DFT results

a-TiO2 with a surface OH coverage of 4.1 per nm², TiCl4 adsorbed on a full inhibitor layer of (dimethylamino)trimethylsilane (bound by SiMe3(NMe2) + H* → SiC3H9* + C2H7N; 3.4 per nm²), 1.46 nm² surface unit cell
functional: r2SCAN+rVV10
remark: one patch of a glass that a learned potential made
closest Cl···Ti contact, Cl of the molecule to Ti of the surface: 2.54 Å
closest Ti···O contact, Ti of the molecule to O of the surface: 1.99 Å
height of the precursor Ti atom above the topmost heavy atom of the undisturbed layer: -3.3 Å
net charge of the adsorbed molecule by Bader charge analysis: -0.19 e

TiN (100), bare, GaCl3 adsorbed on a full inhibitor layer of aniline (bound by aniline → C6H6N* + ½ H2; 4.5 per nm²), less one molecule per cell,, 1.78 nm² surface unit cell
functional: r2SCAN+rVV10
closest Cl···Ti contact, Cl of the molecule to Ti of the surface: 2.63 Å
nearest-neighbour distance from the molecule's Ga to inhibitor C: 2.08 Å
height of the precursor Ga atom above the topmost heavy atom of the undisturbed layer: -1.8 Å
net charge of the adsorbed molecule by Bader charge analysis: -0.31 e